Computed values

amorphous mixed oxide of indium, gallium and zinc in the atomic proportions 4:2:3, H atom (neighbours Ga at 1.57 Å (which has 3 O), Zn at 2.13 Å (3 O); nearest O at 2.52 and 2.53 Å) at an O vacancy with one H 2.7 Å away (charge -1; as H on metal; the missing O was bonded to 1 In, 1 Ga and 1 Zn; the metals nearest to the vacant site are Zn at 1.8 Å, In at 1.8 Å, In at 2.8 Å, In at 2.9 Å and Ga at 3.1 Å) / HSE06 on r2SCAN geometries (remark: such values missed their lab check, which had only other elements; a learned potential made the glass; metals trap two of the electrons, and in HSE06 such forms are almost never as stable as charge +1) / ²H C_Q: 0.073 MHz / EFG asymmetry parameter η: 0.12
amorphous In-Ga oxide (In:Ga = 1:1), H atom (neighbours Ga at 1.69 Å (which has 4 O), In at 2.03 Å (4 O); nearest O at 2.53 and 2.54 Å) at an O vacancy with one H 4.3 Å away (charge -1; as H on metal; the missing O was bonded to 1 In and 2 Ga; the metals nearest to the vacant site are Ga at 1.6 Å, Ga at 1.7 Å, In at 1.8 Å, Ga at 2.7 Å and Ga at 4.2 Å) / DFT (r2SCAN) (remark: such values missed their lab check, which had only other elements; a learned potential made the glass; metals trap two of the electrons, and in HSE06 such forms are almost never as stable as charge +1) / ²H C_Q: 0.073 MHz / EFG asymmetry parameter η: 0.07
a-InZnO (In:Zn = 5:1), H atom (neighbours Zn at 1.77 Å (which has 3 O), Zn at 1.95 Å (3 O), In at 1.97 Å (5 O); nearest O at 2.88 and 2.92 Å) at an O vacancy holding one H (charge +1; as H on metal; the missing O was bonded to 1 In and 2 Zn; nearest metals Zn at 1.8 Å, Zn at 1.9 Å, In at 2.0 Å, In at 3.2 Å and In at 3.7 Å) / LAK on r2SCAN geometries (remark: such values missed their lab check, which had only other elements; a learned potential made the glass) / ²H C_Q: -0.040 MHz / EFG asymmetry parameter η: 0.54
amorphous mixed oxide of indium, gallium and zinc in the atomic proportions 1:4:1, H atom (of a hydroxyl; nearest O at 0.974 and 2.11 Å; its O has Ga at 2.02 Å (which has 5 O), Zn at 2.04 Å (3 O), In at 2.29 Å (6 O)) at interstitial H (charge -1; as a hydroxyl; nearest metals Zn at 2.3 Å, Ga at 2.3 Å, In at 2.5 Å, Ga at 2.8 Å and Ga at 3.0 Å) / LAK on r2SCAN geometries (remark: such values missed their lab check, which had only other elements; a learned potential made the glass; metals trap two of the electrons, and in HSE06 such forms are almost never as stable as charge +1) / ²H C_Q: 0.273 MHz / EFG asymmetry parameter η: 0.03